Simulation summary

* Si₅₂N₅₆H₁₆ supercell representing Si-rich amorphous SiN:H with 13 at% H, one H2 molecule, lowest-energy interstitial site of one cell, centre 2.09 Å from the nearest pristine host atom, shortest nonbonded contact H···H 2.10 Å, static configuration: r2SCAN+rVV10 (remark: the glass is a bond-switching model) harmonic vibrational frequency of the guest's highest mode with the glass atoms frozen 4380 1/cm, 2nd highest guest harmonic frequency in the frozen-host approximation 510 1/cm, guest harm. vib. freq. (3rd highest, glass fixed) 320 1/cm, 4th highest harmonic frequency of the guest (host atoms fixed) 300 1/cm, 5th highest harmonic frequency of the guest (host atoms fixed) 230 1/cm, 6th highest harmonic frequency of the guest (host atoms fixed) 120 1/cm